Calculated properties

Within DFT-r2SCAN, Ca on the In site in cubic indium monophosphide [F-43m] (charge -1) is found to have a Ca–P distance to the 4 nearest P neighbors of 2.73 Å and a Ca–P bond-stretching force constant (4 nearest P neighbours) of 4.8 eV/Å².